Relaxed structures from a DFT study of these cases:
- W on Ga's site with added H near the interface of amorphous SiO2 on amorphous InGaZnO4
- W on Ga's site near the interface of amorphous SiO2 on amorphous InGaZnO4

They can include metastable forms and reference structures, such as a clean host or a free molecule. Learned potentials proposed many of the starting structures, and made any amorphous part.

A periodic cell (Ga19In20O150Si35WZn20, charge +1, net moment 2 μB), relaxed in r2SCAN:
245
Lattice="11 0 0 0 11 0 0 0 26.3236" pbc="T T T"
O 6.88 4.558 0.006
Si 9.32 10.098 0.112
O 4.749 10.299 0.067
O 7.627 9.98 0.177
O 6.719 1.905 0.414
O 9.764 0.565 0.475
O 1.551 7.486 0.514
Zn 8.841 2.166 0.609
O 4.641 3.766 0.574
Zn 0.45 5.796 0.577
Ga 6.283 0.166 0.725
O 2.157 2.511 0.725
O 2.096 10.426 0.812
In 5.404 5.816 0.925
O 9.545 6.041 0.99
O 6.623 7.502 1.166
O 10.004 9.046 1.175
In 8.621 7.588 1.886
Ga 0.926 8.738 1.884
Zn 3.015 3.886 1.959
In 1.902 1.012 2.19
O 9.063 3.257 2.184
O 1.079 4.75 2.19
O 6.065 10.79 2.492
O 4.318 5.422 2.687
Zn 4.634 9.377 2.686
O 2.741 8.461 2.824
Ga 10.707 3.632 2.861
O 10.992 7.495 3.091
O 0.743 10.254 3.139
O 6.019 2.858 3.172
O 0.473 2.041 3.337
O 3.523 10.938 3.323
O 3.158 2.549 3.429
Zn 7.875 2.509 3.465
O 8.175 8.553 3.674
Ga 5.571 4.527 3.786
Zn 3.682 7.001 3.752
Zn 7.432 10.302 3.842
O 7.037 5.642 3.913
Zn 0.839 5.924 3.879
In 5.048 1.213 3.994
Ga 2.263 9.84 4.134
O 8.566 0.848 4.222
O 5.156 8.232 4.275
O 10.389 4.552 4.505
In 10.648 0.624 4.643
In 9.979 8.185 4.784
Zn 6.856 7.415 4.862
O 2.432 6.154 4.956
Ga 2.558 2.223 5.147
O 6.204 10.908 5.281
O 1.747 0.577 5.386
In 8.43 4.958 5.37
O 4.788 4.598 5.455
O 7.314 3.176 5.589
O 2.628 9.023 5.704
O 10.501 9.874 5.772
O 4.258 1.89 5.895
O 8.601 6.977 5.869
Zn 5.082 9.327 5.954
O 0.201 7.036 6.13
In 7.923 1.232 6.338
O 10.107 1.877 6.301
O 1.883 3.564 6.281
Zn 10.881 3.668 6.316
Ga 3.18 4.986 6.294
Ga 1.919 7.524 6.512
Ga 5.675 3.531 6.729
O 6.212 7.957 7.001
In 1.989 10.5 7.225
O 9.461 4.786 7.301
O 3.051 6.4 7.459
Ga 10.001 6.647 7.513
O 4.265 10.161 7.53
Ga 4.522 0.991 7.617
O 6.153 1.848 7.599
Zn 10.004 9.864 7.646
O 8.12 10.554 7.584
O 6.598 4.923 7.689
O 4.018 3.895 7.894
Ga 7.516 8.84 7.936
O 2.764 1.25 8.207
O 1.625 8.633 8.198
Zn 10.377 1.673 8.313
O 9.22 8.145 8.315
Ga 2.401 3.027 8.424
Zn 5.674 6.604 8.394
O 0.324 0.002 8.452
O 8.512 2.226 8.467
Ga 7.981 4.032 8.595
O 0.571 3.253 8.741
O 0.356 6.174 8.798
Ga 6.878 1.43 9.384
In 2.287 6.947 9.402
Ga 10.779 4.67 9.649
O 4.354 7.627 9.575
In 4.748 9.622 9.615
O 5.073 0.702 9.661
O 6.833 9.052 9.665
Zn 4.85 4.05 9.809
O 6.644 3.274 9.918
O 8.946 4.907 9.939
Zn 0.941 9.632 9.932
O 3.144 3.014 10.228
O 6.281 6.099 10.448
O 3.46 5.522 10.569
O 2.886 10.088 10.745
O 10.335 10.303 10.835
O 7.695 0.672 10.882
In 3.17 1.101 10.928
In 8.392 9.596 10.914
O 1.38 8.008 11.089
Ga 7.932 5.853 11.221
O 0.544 4.947 11.318
Ga 4.748 6.664 11.317
O 9.78 2.529 11.399
Zn 2.369 4.21 11.532
Ga 10.586 0.9 11.744
O 8.972 7.307 11.684
In 7.745 2.686 11.768
O 1.288 1.583 11.918
O 4.683 8.42 12.199
O 5.714 2.52 12.325
In 0.168 6.863 12.321
Zn 10.597 3.819 12.616
O 7.621 4.654 12.591
In 2.575 8.936 12.734
O 7.709 9.461 12.935
O 3.627 1.086 13.028
O 4.574 5.703 13.082
O 9.966 0.098 13.364
O 2.173 6.822 13.381
Si 5.107 1.563 13.504
O 2.466 4.123 13.457
O 5.965 0.14 13.573
O 10.233 5.507 13.64
Zn 8.665 7.846 13.601
W 5.778 9.179 13.561
Zn 8.002 0.275 13.658
O 10.533 8.427 13.659
O 1.389 10.294 13.811
In 5.981 4.215 13.893
Si 3.106 5.583 13.894
In 1.865 1.904 13.966
O 8.21 2.146 13.995
Si 10.849 9.942 14.138
O 10.861 2.693 14.157
O 6.681 7.76 14.485
O 3.948 9.214 14.532
O 5.152 2.511 14.777
Si 9.46 2.565 14.974
Si 9.798 5.445 15.194
O 8.699 6.666 15.415
O 9.09 4.043 15.543
O 6.396 5.289 15.537
O 3.43 5.629 15.48
Si 7.059 6.695 15.703
O 10.302 10.037 15.672
O 2.148 1.965 15.931
O 0.075 5.673 16.129
Si 4.002 9.68 16.114
O 9.679 1.55 16.205
O 5.337 10.603 16.216
O 7.851 10.755 16.453
Si 9.454 0.012 16.647
O 2.7 10.473 16.605
O 4.395 3.72 17.047
Si 3.594 5.099 17.012
O 6.698 7.37 17.11
O 4.27 8.436 17.088
Si 6.464 0.173 17.225
Si 2.445 1 17.158
O 6.283 1.767 17.396
O 2.102 4.935 17.638
Si 0.588 5.496 17.645
Si 5.276 7.474 17.909
O 3.761 1.414 18.029
Si 4.943 2.519 17.951
O 4.468 6.088 17.962
O 1.21 0.997 18.196
O 9.893 10.766 18.169
O 0.558 6.987 18.28
O 10.587 4.53 18.48
O 6.403 10.491 18.689
Si 10.879 0.725 19.043
O 10.019 2.072 19.302
O 5.345 3.095 19.416
O 5.722 8.054 19.358
O 2.587 8.084 19.611
Si 1.133 7.372 19.728
Si 10.324 3.58 19.767
Si 5.839 9.595 19.907
O 4.313 9.953 20.328
O 0.266 0.03 20.437
O 3.111 4.016 20.422
O 0.142 8.397 20.49
O 1.304 6.015 20.577
O 0.648 3.497 20.68
Si 4.692 3.856 20.669
O 9.111 4.148 20.704
O 5.254 5.367 20.864
Si 3.308 8.815 20.874
Si 1.762 4.563 21.093
O 6.709 9.795 21.243
Si 0.586 9.727 21.32
O 2.154 9.576 21.709
O 4.035 7.659 21.763
O 4.946 3.017 22.026
Si 5.008 6.405 22.081
Si 8.814 3.979 22.288
O 6.473 6.962 22.431
O 7.527 3.046 22.528
O 1.922 4.7 22.689
O 10.803 9.836 22.706
Si 6.733 10.375 22.779
O 6.056 0.842 22.872
O 8.888 8.049 22.866
Si 6.096 2.44 22.997
O 10.15 3.425 23.008
O 8.532 5.415 23.053
O 8.312 10.615 23.103
Si 7.841 6.891 23.243
O 4.373 5.557 23.337
Si 9.42 9.492 23.417
O 6.066 9.371 23.833
Si 2.92 5.051 23.895
O 5.772 2.897 24.523
Si 10.565 3.431 24.579
O 2.355 6.339 24.721
O 0.733 2.343 24.82
O 2.969 3.691 24.791
O 7.562 6.934 24.852
O 9.706 9.457 24.999
O 2.988 0.918 25.131
O 2.832 9.083 25.072
O 10.902 4.921 25.178
O 9.128 3.164 25.328
Si 2.242 2.365 25.428
In 8.704 5.266 25.629
In 6.17 8.467 25.638
Si 2.749 7.57 25.7
Si 3.148 10.47 25.895
Si 5.945 3.222 26.096
O 4.303 7.28 26.18

A periodic cell (Ga19In20O150Si35WZn20, net moment 1 μB), relaxed in r2SCAN:
245
Lattice="11 0 0 0 11 0 0 0 26.3236" pbc="T T T"
O 6.867 4.561 0.006
Si 9.311 10.089 0.108
O 4.74 10.31 0.067
O 7.617 9.987 0.158
O 9.758 0.562 0.442
O 6.715 1.908 0.402
O 1.542 7.488 0.513
Zn 8.838 2.161 0.622
O 4.628 3.764 0.572
Zn 0.453 5.793 0.588
Ga 6.278 0.171 0.727
O 2.142 2.513 0.726
O 2.087 10.435 0.809
In 5.401 5.82 0.943
O 9.553 6.036 1.008
O 6.642 7.494 1.167
O 9.989 9.045 1.179
In 8.634 7.573 1.937
Ga 0.916 8.736 1.9
Zn 3.01 3.89 1.968
In 1.899 1.014 2.2
O 9.063 3.255 2.188
O 1.082 4.753 2.195
O 6.074 10.796 2.492
O 4.313 5.42 2.693
Zn 4.637 9.38 2.686
O 2.716 8.462 2.827
Ga 10.707 3.635 2.872
O 10.967 7.495 3.1
O 0.739 10.261 3.144
O 6.029 2.873 3.169
O 0.472 2.043 3.347
O 3.526 10.936 3.314
O 3.165 2.548 3.427
Zn 7.884 2.51 3.489
Zn 3.677 7.006 3.749
O 8.176 8.554 3.715
Ga 5.585 4.541 3.792
O 7.049 5.661 3.925
Zn 0.832 5.929 3.893
Zn 7.426 10.303 3.861
In 5.052 1.224 3.985
Ga 2.264 9.846 4.139
O 8.573 0.842 4.233
O 5.151 8.233 4.254
O 10.392 4.558 4.513
In 10.653 0.625 4.664
In 9.984 8.192 4.819
Zn 6.846 7.42 4.893
O 2.432 6.162 4.959
Ga 2.572 2.236 5.151
O 6.186 10.916 5.284
O 1.768 0.588 5.386
In 8.434 4.968 5.39
O 4.799 4.612 5.459
O 7.319 3.177 5.597
O 2.667 9.028 5.706
O 10.594 9.863 5.796
O 4.278 1.91 5.899
O 8.616 6.986 5.926
Zn 5.054 9.329 5.938
O 0.212 7.028 6.153
O 10.103 1.885 6.315
O 1.893 3.571 6.287
Zn 10.89 3.672 6.326
Ga 3.188 4.996 6.295
In 7.916 1.234 6.35
Ga 1.931 7.535 6.516
Ga 5.679 3.531 6.732
O 6.204 7.947 6.961
In 2.009 10.51 7.225
O 9.464 4.775 7.324
O 3.068 6.409 7.461
Ga 10.006 6.647 7.54
O 4.283 10.171 7.541
O 8.166 10.52 7.515
Ga 4.55 0.998 7.611
O 6.171 1.857 7.634
O 6.609 4.922 7.696
Zn 10.04 9.857 7.66
O 4.027 3.905 7.894
Ga 7.525 8.829 7.88
O 2.802 1.254 8.229
O 1.64 8.636 8.199
Zn 10.386 1.672 8.316
Ga 2.413 3.033 8.425
Zn 5.667 6.609 8.377
O 9.222 8.149 8.367
O 0.356 0.018 8.451
O 8.516 2.199 8.522
Ga 7.997 4.026 8.593
O 0.581 3.25 8.741
O 0.354 6.17 8.826
In 2.295 6.939 9.406
Ga 6.893 1.433 9.466
O 4.357 7.634 9.575
O 6.841 9.083 9.606
In 4.761 9.626 9.616
O 5.115 0.701 9.71
Ga 10.791 4.653 9.672
Zn 4.856 4.07 9.796
O 6.653 3.295 9.935
Zn 0.987 9.636 9.925
O 8.951 4.888 9.965
O 3.157 3.025 10.229
O 6.306 6.15 10.44
O 3.496 5.524 10.573
In 8.466 9.444 10.823
O 2.901 10.092 10.754
O 10.349 10.286 10.78
In 3.19 1.109 10.908
O 7.76 0.689 11.001
O 1.403 8.011 11.097
Ga 7.947 5.89 11.208
O 0.593 4.949 11.32
Ga 4.766 6.684 11.317
O 9.828 2.577 11.376
Zn 2.427 4.214 11.556
Ga 10.571 0.904 11.656
O 9.027 7.317 11.653
In 7.797 2.829 11.756
O 1.288 1.544 11.891
O 4.698 8.432 12.209
O 5.749 2.551 12.335
In 0.2 6.853 12.322
Zn 10.74 3.786 12.638
O 7.599 4.751 12.618
In 2.581 8.958 12.737
O 7.678 9.405 12.82
O 3.646 1.107 13.012
O 4.568 5.733 13.098
Zn 7.963 0.344 13.158
O 9.951 0.102 13.283
O 2.171 6.862 13.415
O 5.969 0.146 13.545
Si 5.126 1.583 13.499
O 2.448 4.159 13.471
O 10.258 5.488 13.627
Zn 8.669 7.867 13.588
O 10.539 8.442 13.63
W 5.788 9.195 13.567
O 1.366 10.34 13.835
O 8.211 2.139 13.9
In 5.96 4.236 13.899
Si 3.096 5.606 13.905
In 1.818 1.711 13.959
Si 10.807 9.967 14.1
O 10.871 2.638 14.169
O 6.712 7.806 14.523
O 3.94 9.249 14.536
O 5.17 2.514 14.784
Si 9.427 2.527 14.92
Si 9.793 5.413 15.169
O 8.711 6.647 15.403
O 9.068 4.014 15.488
O 6.382 5.315 15.542
O 3.426 5.655 15.495
O 10.243 10.043 15.625
Si 7.075 6.705 15.711
O 2.184 1.926 15.904
O 0.06 5.621 16.126
Si 4.002 9.686 16.121
O 9.596 1.536 16.179
O 5.309 10.641 16.231
O 7.821 10.696 16.552
Si 9.411 10.998 16.63
O 2.692 10.448 16.652
O 4.393 3.73 17.047
Si 3.593 5.111 17.015
O 6.727 7.352 17.139
O 4.303 8.43 17.071
Si 2.457 0.994 17.16
Si 6.438 0.181 17.253
O 6.29 1.783 17.406
O 2.102 4.938 17.648
Si 0.576 5.468 17.639
Si 4.944 2.53 17.948
Si 5.293 7.47 17.912
O 3.767 1.422 18.032
O 4.469 6.092 17.975
O 9.935 10.752 18.129
O 1.219 1.043 18.194
O 0.522 6.961 18.274
O 10.591 4.492 18.482
O 6.321 10.529 18.729
Si 10.891 0.713 19.021
O 10.011 2.041 19.312
O 5.336 3.103 19.417
O 5.71 8.061 19.366
O 2.548 8.059 19.614
Si 1.091 7.351 19.723
Si 10.322 3.549 19.771
Si 5.794 9.598 19.929
O 0.29 0.003 20.405
O 3.104 4.034 20.427
O 4.265 9.927 20.357
O 0.099 8.377 20.483
O 1.257 5.997 20.578
O 0.645 3.471 20.689
Si 4.683 3.854 20.673
O 9.105 4.12 20.698
O 5.265 5.356 20.877
Si 3.268 8.777 20.886
Si 1.745 4.556 21.1
Si 0.555 9.705 21.311
O 6.67 9.796 21.261
O 2.111 9.52 21.731
O 4.003 7.621 21.762
O 4.927 3.003 22.024
Si 4.999 6.39 22.091
Si 8.798 3.967 22.282
O 6.452 6.97 22.443
O 7.509 3.033 22.521
O 1.91 4.704 22.692
O 10.755 9.853 22.68
Si 6.698 10.368 22.799
O 6.027 0.838 22.892
O 8.868 8.046 22.856
Si 6.078 2.437 23.003
O 10.131 3.42 23.011
O 8.514 5.412 23.017
O 8.275 10.606 23.126
Si 7.831 6.881 23.239
O 4.367 5.537 23.343
Si 9.393 9.487 23.419
O 6.029 9.36 23.846
Si 2.908 5.051 23.902
O 5.759 2.911 24.521
Si 10.55 3.435 24.584
O 2.353 6.348 24.716
O 0.72 2.346 24.818
O 2.952 3.69 24.793
O 7.566 6.922 24.847
O 9.7 9.438 24.995
O 2.975 0.921 25.125
O 2.827 9.086 25.074
O 10.893 4.926 25.174
O 9.117 3.169 25.338
Si 2.227 2.364 25.434
In 8.698 5.269 25.661
Si 2.744 7.575 25.706
In 6.173 8.462 25.654
Si 3.141 10.475 25.899
Si 5.934 3.226 26.099
O 4.298 7.281 26.185

A periodic cell (Ga19In20O150Si35WZn20, charge +1, net moment 2 μB), relaxed in r2SCAN:
245
Lattice="11 0 0 0 11 0 0 0 26.3236" pbc="T T T"
O 6.875 4.551 0.015
Si 9.317 10.094 0.113
O 4.733 10.29 0.102
O 7.623 9.973 0.175
O 6.711 1.899 0.414
O 9.754 0.561 0.485
O 1.55 7.476 0.522
Zn 8.835 2.164 0.62
O 4.635 3.762 0.582
Zn 0.448 5.79 0.584
Ga 6.281 0.16 0.73
O 2.15 2.501 0.735
O 2.075 10.412 0.821
In 5.405 5.811 0.931
O 9.543 6.035 1.002
O 6.624 7.498 1.175
O 10.003 9.042 1.175
In 8.624 7.586 1.897
Ga 0.93 8.742 1.883
Zn 3.019 3.879 1.962
In 1.9 1.006 2.201
O 9.07 3.25 2.198
O 1.085 4.745 2.197
O 6.077 10.791 2.5
O 4.327 5.418 2.695
Zn 4.64 9.377 2.675
O 2.745 8.459 2.826
Ga 10.714 3.629 2.873
O 10.997 7.496 3.095
O 6.033 2.858 3.182
O 0.747 10.253 3.152
O 3.528 10.936 3.321
O 0.483 2.041 3.358
O 3.172 2.548 3.435
Zn 7.888 2.5 3.482
O 8.184 8.55 3.689
Ga 5.585 4.527 3.792
Zn 3.692 7.001 3.751
O 7.049 5.644 3.927
Zn 0.849 5.926 3.879
Zn 7.436 10.299 3.856
In 5.055 1.212 3.993
Ga 2.273 9.834 4.136
O 8.576 0.839 4.239
O 5.164 8.234 4.265
O 10.398 4.555 4.515
In 10.659 0.621 4.663
In 9.991 8.183 4.793
Zn 6.859 7.415 4.873
O 2.442 6.156 4.958
Ga 2.575 2.226 5.154
O 6.202 10.909 5.289
O 1.766 0.581 5.397
In 8.44 4.96 5.382
O 4.802 4.601 5.461
O 7.326 3.175 5.602
O 2.662 9.023 5.708
O 10.547 9.861 5.782
O 4.279 1.895 5.904
O 8.617 6.98 5.892
Zn 5.073 9.325 5.948
O 0.214 7.032 6.14
O 10.109 1.884 6.312
O 1.899 3.564 6.289
Zn 10.896 3.671 6.324
Ga 3.194 4.991 6.296
In 7.925 1.232 6.352
Ga 1.932 7.528 6.513
Ga 5.686 3.531 6.737
O 6.219 7.951 6.98
In 2.024 10.504 7.229
O 9.468 4.779 7.312
O 3.062 6.402 7.462
Ga 10.013 6.645 7.525
O 4.288 10.166 7.543
Ga 4.556 0.994 7.622
O 6.177 1.857 7.629
O 8.161 10.537 7.55
O 6.613 4.924 7.694
Zn 10.04 9.857 7.654
O 4.033 3.901 7.895
Ga 7.531 8.838 7.9
O 2.804 1.252 8.233
O 1.636 8.634 8.195
Zn 10.393 1.672 8.313
O 9.229 8.145 8.336
O 0.359 0.015 8.437
Ga 2.417 3.031 8.422
Zn 5.685 6.614 8.395
O 8.525 2.208 8.512
Ga 7.998 4.028 8.594
O 0.585 3.254 8.737
O 0.362 6.168 8.809
In 2.294 6.946 9.404
Ga 6.903 1.433 9.455
O 4.358 7.638 9.572
O 6.849 9.074 9.627
In 4.766 9.625 9.629
O 5.119 0.697 9.696
Ga 10.79 4.658 9.667
Zn 4.861 4.063 9.805
O 6.658 3.291 9.927
O 8.952 4.91 9.948
Zn 0.976 9.638 9.926
O 3.159 3.026 10.226
O 6.295 6.139 10.433
O 3.488 5.527 10.562
O 2.898 10.095 10.742
O 10.338 10.306 10.765
In 3.179 1.111 10.906
In 8.448 9.489 10.862
O 7.751 0.686 10.988
O 1.398 8.017 11.09
Ga 7.943 5.893 11.205
O 0.584 4.958 11.314
Ga 4.759 6.68 11.32
O 9.816 2.585 11.366
Zn 2.417 4.218 11.549
Ga 10.566 0.917 11.662
O 9.007 7.331 11.652
In 7.786 2.81 11.764
O 1.282 1.557 11.881
O 4.692 8.436 12.2
O 5.739 2.551 12.32
In 0.193 6.862 12.323
Zn 10.715 3.803 12.634
O 7.596 4.744 12.603
In 2.578 8.958 12.742
O 7.679 9.42 12.85
O 3.637 1.109 13.001
O 4.565 5.73 13.084
Zn 7.963 0.34 13.25
O 9.948 0.106 13.277
O 2.171 6.861 13.399
O 5.959 0.151 13.541
Si 5.116 1.587 13.488
O 2.444 4.157 13.46
O 10.25 5.502 13.625
Zn 8.666 7.866 13.599
O 10.537 8.45 13.619
W 5.775 9.198 13.571
O 1.365 10.344 13.813
O 8.206 2.152 13.907
In 5.962 4.239 13.902
Si 3.094 5.604 13.9
In 1.821 1.747 13.954
Si 10.81 9.973 14.096
O 10.862 2.647 14.155
O 6.694 7.802 14.515
O 3.93 9.247 14.53
O 5.157 2.521 14.77
Si 9.428 2.541 14.926
Si 9.791 5.429 15.173
O 8.702 6.662 15.395
O 9.067 4.028 15.486
O 6.385 5.316 15.539
O 3.427 5.649 15.485
O 10.245 10.053 15.618
Si 7.065 6.711 15.712
O 2.18 1.941 15.898
O 0.055 5.638 16.128
Si 3.993 9.689 16.121
O 9.601 1.544 16.175
O 5.313 10.628 16.22
O 7.821 10.706 16.534
Si 9.412 0.005 16.63
O 2.685 10.461 16.635
O 4.394 3.73 17.04
Si 3.588 5.107 17.011
O 6.712 7.362 17.134
O 4.285 8.431 17.07
Si 6.437 0.178 17.248
Si 2.449 1.005 17.154
O 6.281 1.779 17.398
O 2.096 4.931 17.635
Si 0.574 5.473 17.643
Si 4.941 2.53 17.947
Si 5.278 7.474 17.912
O 3.76 1.424 18.026
O 4.461 6.092 17.968
O 9.929 10.758 18.128
O 1.207 1.053 18.18
O 0.531 6.963 18.281
O 10.585 4.498 18.482
O 6.324 10.522 18.722
Si 10.887 0.721 19.02
O 10.004 2.047 19.313
O 5.333 3.105 19.415
O 5.7 8.062 19.365
O 2.554 8.057 19.624
Si 1.096 7.352 19.733
Si 10.318 3.555 19.774
Si 5.792 9.599 19.927
O 0.296 0.008 20.399
O 3.103 4.035 20.427
O 4.265 9.934 20.359
O 0.102 8.38 20.487
O 1.257 5.998 20.59
O 0.643 3.471 20.687
Si 4.682 3.859 20.671
O 9.107 4.131 20.709
O 5.261 5.363 20.876
Si 3.271 8.783 20.894
Si 1.744 4.553 21.102
Si 0.557 9.712 21.309
O 6.669 9.791 21.262
O 2.112 9.527 21.736
O 4.009 7.631 21.776
O 4.931 3.014 22.026
Si 4.998 6.393 22.095
Si 8.803 3.968 22.291
O 7.514 3.037 22.533
O 6.455 6.964 22.453
O 1.91 4.689 22.698
O 10.752 9.865 22.676
Si 6.692 10.37 22.797
O 6.023 0.841 22.887
O 8.872 8.047 22.874
Si 6.079 2.439 23.001
O 10.137 3.417 23.017
O 8.52 5.408 23.05
O 8.267 10.607 23.133
Si 7.832 6.883 23.249
O 4.367 5.537 23.348
Si 9.394 9.496 23.419
Si 2.911 5.037 23.902
O 6.017 9.372 23.853
O 5.759 2.902 24.527
Si 10.555 3.423 24.587
O 2.351 6.326 24.73
O 0.721 2.333 24.832
O 2.958 3.676 24.799
O 7.561 6.926 24.86
O 9.709 9.462 24.997
O 2.977 0.904 25.145
O 2.828 9.072 25.083
O 10.895 4.914 25.186
O 9.118 3.159 25.339
Si 2.231 2.353 25.438
In 8.701 5.262 25.64
In 6.166 8.457 25.646
Si 2.746 7.558 25.707
Si 3.137 10.457 25.91
Si 5.937 3.218 26.1
O 4.301 7.269 26.186

A periodic cell (Ga19In20O150Si35WZn20, net moment 3 μB), relaxed in r2SCAN:
245
Lattice="11 0 0 0 11 0 0 0 26.3236" pbc="T T T"
O 6.866 4.562 0.005
Si 9.31 10.089 0.109
O 4.739 10.311 0.069
O 7.617 9.988 0.159
O 9.758 0.562 0.443
O 6.715 1.909 0.402
O 1.542 7.488 0.514
Zn 8.838 2.161 0.621
O 4.628 3.764 0.573
Zn 0.453 5.793 0.588
Ga 6.277 0.172 0.727
O 2.142 2.513 0.727
O 2.085 10.435 0.81
In 5.402 5.821 0.943
O 9.553 6.036 1.009
O 6.643 7.495 1.167
O 9.989 9.045 1.179
In 8.635 7.573 1.938
Ga 0.916 8.737 1.9
Zn 3.011 3.891 1.967
In 1.899 1.015 2.2
O 9.064 3.254 2.189
O 1.082 4.753 2.196
O 6.075 10.798 2.492
O 4.314 5.42 2.694
Zn 4.637 9.381 2.685
O 2.715 8.462 2.827
Ga 10.707 3.636 2.872
O 10.967 7.497 3.101
O 0.739 10.263 3.144
O 6.031 2.875 3.17
O 0.473 2.045 3.349
O 3.526 10.937 3.314
O 3.166 2.549 3.427
Zn 7.885 2.51 3.489
Zn 3.677 7.007 3.748
O 8.176 8.554 3.717
Ga 5.586 4.542 3.793
O 7.05 5.663 3.928
Zn 0.832 5.931 3.893
Zn 7.425 10.304 3.862
In 5.052 1.225 3.984
Ga 2.264 9.846 4.138
O 8.574 0.841 4.235
O 5.151 8.235 4.252
O 10.392 4.559 4.514
In 10.655 0.626 4.665
In 9.985 8.194 4.821
Zn 6.846 7.421 4.895
O 2.432 6.163 4.959
Ga 2.573 2.238 5.151
O 6.184 10.917 5.284
O 1.77 0.589 5.387
In 8.434 4.97 5.392
O 4.8 4.614 5.46
O 7.319 3.178 5.598
O 2.669 9.029 5.706
O 10.602 9.862 5.797
O 4.279 1.912 5.9
O 8.618 6.988 5.929
Zn 5.053 9.331 5.937
O 0.214 7.028 6.154
O 10.104 1.885 6.316
O 1.894 3.572 6.287
Zn 10.891 3.673 6.326
Ga 3.189 4.997 6.294
In 7.917 1.234 6.351
Ga 1.932 7.536 6.516
Ga 5.679 3.531 6.732
O 6.203 7.947 6.958
In 2.009 10.511 7.224
O 9.465 4.775 7.325
O 3.069 6.41 7.461
Ga 10.007 6.648 7.541
O 4.283 10.171 7.542
O 8.17 10.515 7.505
Ga 4.55 0.998 7.611
O 6.171 1.856 7.636
O 6.61 4.921 7.695
Zn 10.042 9.857 7.66
O 4.028 3.906 7.895
Ga 7.526 8.828 7.877
O 2.802 1.255 8.229
O 1.641 8.636 8.199
Zn 10.387 1.673 8.317
Ga 2.413 3.033 8.426
Zn 5.667 6.609 8.376
O 9.223 8.149 8.371
O 0.357 0.018 8.452
O 8.516 2.197 8.522
Ga 7.998 4.024 8.593
O 0.582 3.25 8.741
O 0.356 6.171 8.826
In 2.296 6.939 9.406
Ga 6.892 1.434 9.468
O 4.359 7.634 9.574
O 6.842 9.087 9.601
In 4.762 9.626 9.617
O 5.114 0.701 9.712
Ga 10.792 4.652 9.672
Zn 4.857 4.07 9.796
O 6.654 3.295 9.936
Zn 0.988 9.635 9.925
O 8.952 4.886 9.965
O 3.158 3.025 10.23
O 6.308 6.152 10.44
O 3.498 5.525 10.573
In 8.469 9.435 10.819
O 2.901 10.092 10.755
O 10.348 10.284 10.777
In 3.191 1.109 10.909
O 7.761 0.69 11.001
O 1.404 8.011 11.098
Ga 7.948 5.888 11.208
O 0.595 4.948 11.319
Ga 4.769 6.685 11.316
O 9.829 2.576 11.374
Zn 2.43 4.215 11.557
Ga 10.57 0.902 11.654
O 9.029 7.314 11.653
In 7.798 2.828 11.758
O 1.288 1.54 11.89
O 4.7 8.434 12.209
O 5.748 2.55 12.334
In 0.201 6.852 12.323
Zn 10.745 3.783 12.637
O 7.598 4.75 12.618
In 2.584 8.959 12.736
O 7.673 9.4 12.814
O 3.646 1.105 13.013
Zn 7.962 0.34 13.149
O 4.57 5.737 13.098
O 9.95 0.099 13.28
O 2.173 6.867 13.416
O 5.97 0.146 13.546
Si 5.126 1.583 13.499
O 2.45 4.164 13.471
O 10.261 5.484 13.626
Zn 8.668 7.866 13.587
O 10.539 8.439 13.63
W 5.787 9.196 13.571
O 1.365 10.337 13.835
O 8.211 2.135 13.897
In 5.958 4.237 13.899
Si 3.098 5.609 13.905
In 1.815 1.7 13.959
Si 10.805 9.964 14.099
O 10.871 2.633 14.168
O 6.714 7.809 14.528
O 3.936 9.249 14.538
O 5.169 2.514 14.784
Si 9.427 2.524 14.917
Si 9.794 5.411 15.168
O 8.711 6.644 15.4
O 9.068 4.011 15.484
O 6.382 5.316 15.541
O 3.426 5.657 15.495
O 10.241 10.041 15.624
Si 7.077 6.705 15.713
O 2.185 1.921 15.902
O 0.06 5.619 16.126
Si 4.001 9.685 16.123
O 9.595 1.535 16.178
O 5.307 10.641 16.23
O 7.819 10.696 16.552
Si 9.409 10.997 16.628
O 2.692 10.445 16.658
O 4.391 3.73 17.046
Si 3.593 5.112 17.015
O 6.73 7.348 17.143
O 4.307 8.429 17.072
Si 2.456 0.993 17.161
Si 6.437 0.181 17.253
O 6.288 1.782 17.406
O 2.102 4.938 17.647
Si 0.576 5.467 17.639
Si 4.943 2.53 17.948
Si 5.295 7.468 17.914
O 3.765 1.422 18.033
O 4.47 6.091 17.976
O 9.935 10.751 18.128
O 1.218 1.044 18.193
O 0.52 6.961 18.273
O 10.591 4.492 18.482
O 6.321 10.528 18.729
Si 10.89 0.713 19.02
O 10.009 2.041 19.311
O 5.334 3.105 19.416
O 5.711 8.06 19.368
O 2.546 8.058 19.613
Si 1.089 7.35 19.723
Si 10.322 3.549 19.772
Si 5.793 9.598 19.929
O 0.289 0.003 20.404
O 3.103 4.036 20.428
O 4.263 9.927 20.355
O 0.098 8.377 20.482
O 1.254 5.996 20.578
O 0.645 3.47 20.689
Si 4.682 3.856 20.672
O 9.105 4.12 20.698
O 5.266 5.357 20.876
Si 3.267 8.777 20.885
Si 1.743 4.556 21.1
Si 0.554 9.705 21.31
O 6.668 9.797 21.262
O 2.11 9.52 21.73
O 4.002 7.621 21.762
O 4.927 3.005 22.023
Si 4.998 6.391 22.091
Si 8.798 3.968 22.282
O 6.451 6.971 22.444
O 7.51 3.033 22.521
O 1.908 4.706 22.693
O 10.755 9.854 22.68
Si 6.697 10.369 22.8
O 6.026 0.839 22.892
O 8.868 8.047 22.856
Si 6.077 2.438 23.003
O 10.131 3.421 23.011
O 8.513 5.412 23.017
O 8.274 10.607 23.126
Si 7.83 6.882 23.239
O 4.366 5.537 23.342
Si 9.392 9.487 23.419
O 6.028 9.362 23.847
Si 2.907 5.051 23.902
O 5.758 2.91 24.521
Si 10.55 3.436 24.584
O 2.353 6.348 24.717
O 0.719 2.346 24.818
O 2.951 3.69 24.792
O 7.566 6.923 24.848
O 9.699 9.439 24.995
O 2.974 0.921 25.125
O 2.827 9.086 25.075
O 10.893 4.927 25.174
O 9.117 3.17 25.337
Si 2.226 2.364 25.434
In 8.698 5.27 25.661
Si 2.744 7.575 25.707
In 6.173 8.462 25.654
Si 3.14 10.475 25.9
Si 5.934 3.226 26.099
O 4.298 7.282 26.186
